{"compound": "Y on Ta's site in amorphous Ir45Ta55", "system": "mean over sites", "method": "DFT-r2SCAN", "remark": "a learned potential made the glass", "Bader charge of Y [e]": 1.38, "Bader volume of Y [Å³]": 13.0, "magnetic moment of Y [μB]": 0, "distance from Y to its nearest atom [Å]": 2.70}
{"compound": "hafnon (hafnium silicate)", "system": "yttrium at the hafnium position adjacent to the oxygen vacancy, charge -1, atom: Y with 7 O at 2.22 to 2.40 Å, part of the defect", "method": "DFT-r2SCAN", "Bader charge of Y (ground state) [e]": 2.24}
{"compound": "Al3Ni2", "space_group": "P-3m1, #164", "system": "vacancy-mediated migration of yttrium, on the Al sublattice, in a pair with one Al vacancy", "method": "DFT-r2SCAN", "Bader charge of Y (at the transition state) [e]": 1.50, "magnetic moment of Y (at the transition state) [μB]": 0, "relaxation volume (at the transition state) [Å³]": 10.4, "shortest Y-Ni distance (at the transition state) [Å]": 2.51, "shortest Y-Al distance (at the transition state) [Å]": 2.85}
{"compound": "cubic Y2O3", "space_group": "Ia-3", "system": "Al on Y's site next to F on O's site, charge -1, on the Y site with 6 O at 2.25 to 2.33 Å, atom: Y with 5 O at 2.18 to 2.32 Å and 1 F at 2.28 Å, 2.3 Å from the defect", "method": "DFT-r2SCAN", "Bader charge of Y (ground state) [e]": 2.22}
{"compound": "Y on Zr's site in amorphous Zr41Si11N48", "system": "mean over sites", "method": "DFT-r2SCAN", "remark": "a learned potential made the glass", "Bader charge of Y [e]": 1.90, "Bader volume of Y [Å³]": 13.6, "magnetic moment of Y [μB]": 0, "distance from Y to its nearest atom [Å]": 2.25}